Computed values

tetragonal MgC2 (space group P42/mnm), chlorine substituting for magnesium (Cl_Mg), 1 of 16 replaced / rev-vdW-DF2 / net spin magnetic moment per cell: 0.998 μB / highest spin moment of any atom: 0.309 μB